## gas-phase dissociation Pt(MeCp)Me2⁻ → PtMe2⁻ + MeCp
ωB97M-V//ωB97X-D3(BJ) results
remark: not checked against measurements
dissociation energy at 0 K: 2.97 eV

## polar orthorhombic (Pca21) Hf0.5Zr0.5O2 with Si on 6.25% of the cation sites, clamped to the polar phase's (001) plane at +1% biaxial strain, in its own lowest orientation, one quasi-random Hf15Zr15Si2O64 cell
r2SCAN results
remark: not checked against measurements
energy relative to the monoclinic film: 50.6 meV per formula unit

## magnesium oxide, Rh_Mg
DD-RSH-CAM results
remark: the carriers may be the host's own; a charge may not be stable
highest stable charge: 3 e

## N at the Cu Σ3 (111)[1-10] symmetric tilt GB (fcc), one solute atom per 0.66 nm²
RPBE results
remark: the same calculation in r2SCAN missed its lab check
segregation energy from an interstitial site in bulk Cu (negative if bound) (most stable site): -0.08 eV

## OH⁻ attack on a Si(OH)3-OSiF3 cluster representing SiO2 with Si–O bond rupture in aqueous medium, 3 further explicit waters, etchant at 1 mol/L, associative path
ωB97M-V/C-PCM//B3LYP-D4 results
remark: this method missed its lab check; the change with temperature is unreliable
log10 of the Eyring rate per bond in s⁻¹ (80 °C, 1 mol/L of etchant): 5.8

## m-ZrO2(-111) surface hydroxylated with 4.5 bridge-bonded OH per nm², reaction O-H* + SiH(NMe2)3 → O-SiH(NMe2)2* + HNMe2 (first ligand exchange), 1.33 nm² cell
HSE06-D3(BJ)//r2SCAN+rVV10 results
remark: r2SCAN+rVV10 missed its lab check on barriers
transition-state energy (relative to the separated reactants): -0.78 eV
reverse barrier (from the adsorbed products): 0.73 eV
overall barrier (largest rise from any state to a later one, desorption included): 0.61 eV

## monoclinic (P21/c) ZrO2 with La on 6.25% of the cation sites and compensating vacancies on 1.56% of the O sites, clamped to the polar phase's (001) plane at +3% biaxial strain, in its own lowest orientation, one quasi-random Zr30La2O63 cell
r2SCAN+rVV10 results
mean Born effective charge of La: 4.32 e
mean Born effective charge of Zr: 5.27 e
mean Born effective charge of O: -2.65 e

## orthorhombic iridium monosilicide in Pnma, #62, freestanding [010]-oriented nanowire, 0.58 nm in diameter,, 6 atoms per repeat, as Ir3Si3
r2SCAN results
share of the bulk's bonds lost in the ideal cut (bonds of up to 2.89 Å): 42 %
share of undercoordinated atoms in the ideal cut: 100 %